CaY2HfSe6 (C2/m) (start: r²SCAN, carriers: electrons) was studied in G₀W₀@r2SCAN, with spin-orbit coupling where it matters, averaged at 300 K, over all directions, where its ⟨m<sub>e</sub>*⟩ (G₀W₀) equals 0.68 m_e.